crystal & space group & case & method & remark & DOS near E_F (about ±0.4 eV) [states/eV per atom] \\
\hline
BaZrNi8Sn2 & Cmmm & -2.25% uniaxial strain along [100] & RPBE & - & 0.953 \\
AuCoSn2 & P3m1 & +1.5% biaxial strain in the (0001) plane & DFT-r2SCAN & doubtful: the average over energy may be far from the value at the Fermi level itself, and can even change the other way & 0.641 \\